Calculated properties

Within DFT-HSE06, CoGe2N2S2 [C2/m] (at 2 GPa) is found to have a DOS near EF (about ±0.2 eV) of 0.267 states/eV per atom.

CsCl-type NiMn (+0.8% uniaxial strain along [110]) was studied in r2SCAN-L, where its net magnetization equals 2.2 μB/atom.

Within DFT-PBEsol, Ga3NPSb [P3m1] (at 6 GPa) (remark: without LO-TO splitting) is found to have a highest-frequency Γ mode without LO–TO splitting of 578 cm⁻¹.

Within PET-OMAD-S (machine-learned potential), Tl3InP2Sb2 [C2] is found to have a volume per atom of 31 A^3/atom.

Within DFT-r2SCAN, TiMo2B4 [Immm] is found to have a DOS near EF (about ±0.2 eV) of 0.349 states/eV per atom.

HfRu2Cd [P4/mmm] was studied in PET-OMat-S (machine-learned potential), where its bulk modulus K equals 175 GPa.

Within HSE06+D3(BJ), La2GaAl [R3m] is found to have a DOS near EF (about ±0.2 eV) of 0.538 states/eV per atom and a ⟨vF⟩ of 4.547 10⁵ m/s.

Within r2SCAN-L, Nb6WPt [I4/mmm] is found to have a formation enthalpy of -0.2 eV per atom.

Within DFT-PBEsol, Ir2Rh2Cu [Cm] is found to have a volume per atom of 13 A^3/atom.

Within SOGGA, HgP2 [I4122] is found to have a formation enthalpy of 0.0 eV per atom.

CuAl3As2Se2 [P-4m2] was studied in DFT-r2SCAN, where its static relative permittivity equals 10.

CdBeSeTe [P3m1] was studied in LAK (remark: doubtful: it includes the strain energy of another functional's geometry), where its formation enthalpy equals -0.5 eV per atom.